DFT results

Compound	Space group	System	Method	Result
orthorhombic Be₄CdPo₃Te₂	Imm2	-	r²SCAN	magnetic moment 0.0 μB/atom
monoclinic Sr₄CuTa₃O₁₂	P2₁/c	-	r²SCAN	formation energy -3.0 eV per atom
Mg4TeSe3	Pm-3m	-	r2SCAN+rVV10	cell volume per atom 22 Å^3/atom
rhombohedral BiGeTe₂I	R3m	-	r2SCAN+D4	formation energy -0.2 eV per atom
orthorhombic Zn₂Be₃Te₅	Cmc2₁	(130) facet	r²SCAN	E_surf 0.3 J m-2
tetragonal tristrontium silicate (Sr₃SiO₅)	P4/ncc	interstitial H atom	r2SCAN, against HSE06's band edges	depth of the donor charge transition level from the CBM 1.76 eV; energy separation between the deepest defect level and the nearest band edge 1.76 eV; acceptor transition level relative to the valence band maximum 3.80 eV; H⁺ interstitial formation energy at the top of the valence band (chemical potential from H₂ gas) -1.79 eV
tetragonal KLaNi₄As₄	P4/mmm	-	r²SCAN	magnetic moment 0.0 μB/atom
rhombohedral sodium niobate	R3c	-	r²SCAN	shear modulus μ 53 GPa; Young's modulus (Y) 138 GPa
Ba2PI	R-3m	(10-14) surface	r2SCAN+rVV10	E_surf 0.4 J m-2
Ti3C2N	P-3m1	-	r²SCAN	cell volume per atom 10 Å^3/atom
2H-aluminum phosphide	-	(10-10) facet	r2SCAN+rVV10	ionisation energy 5.9 eV
orthorhombic Ta₆NbVP₈	Pmm2	(013) facet	GGA-PBEsol	E_surf 2.6 J m-2